First-principles data

kesterite Cu$_2$ZnSnSe$_4$ / PBEsol / lowest optical phonon at the zone centre (negative if imaginary): 58.90 cm⁻¹
Co2AlSi2 (P-3m1), +1% biaxial strain in the (0001) plane / HSE06 / lowest optical phonon at the zone centre (negative if imaginary): 226.1 cm⁻¹
Li2BiSbO4 (P2/m) / PBEsol / lowest optical phonon at the zone centre (negative if imaginary): -273.7 cm⁻¹
RbKZnSn (P2$_1$/m) / HSE06 / lowest optical phonon at the zone centre (negative if imaginary): 43.34 cm⁻¹